Computed values

C6H18Cr2N12 (space group R-3) (-1.6% uniaxial strain along [1-100]) was studied in HSE, where its mean electron effective mass equals 3.13 electron masses.
MoH3F3 (space group No. 160) (at 12 GPa) was studied in HSE06+D3, where its volume equals 7 Å³ per atom.
ScCoC (space group No. 131) (spins alternating (001) planes) was studied in WC (remark: doubtful: it includes the strain energy of another functional's geometry), where its energy relative to the ferromagnetic start equals 3.06 meV per Co atom.
Within PET-OMat-S (machine-learned potential), YRh2Si2 (space group No. 139) is found to have a volume of 16 Å³ per atom.